At the HSE06 hybrid DFT level, NaMg(SO4)F [C2/c] shows a computed band gap of 7.78 eV.
According to r2SCAN meta-GGA, HfIn [P4/mmm] (nonmagnetic calculation) has a computed band gap of 0.00 eV.
According to HSE06 hybrid DFT, PdGeO3 [Pmma] has a computed band gap of 2.80 eV.
According to HSE06 hybrid DFT, Rb2TlInH4 [Pmc2_1] has a computed band gap of 1.19 eV.
According to DD-r²SCANH with spin-orbit coupling, NbSBr [Imm2] has a computed band gap of 0.94 eV.
At the HSE06 hybrid DFT level, CaTiN2 [P4/nmm] shows a computed band gap of 1.98 eV.
According to HSE06 hybrid DFT, Li6ZnON2 [R-3m] has a computed band gap of 2.35 eV.
According to r2SCAN meta-GGA, Na2AgBiO4 [P2/c] has a computed band gap of 0.08 eV.
According to HSE06 hybrid DFT, Ba2PbI6 [P-3] has a computed band gap of 3.11 eV.
At the HSE06 hybrid DFT level, ilmenite-type ZnGeO3 shows a computed band gap of 4.45 eV.
In the lab, Tl2S (R-3) shows a band gap of 1.2 eV. At the r2SCAN meta-GGA level, Tl2S [P-3m1] shows a computed band gap of 0.00 eV.
At the r²SCAN+U level, Mn3Fe2SiO8 [R3m] shows a computed band gap of 0.58 eV.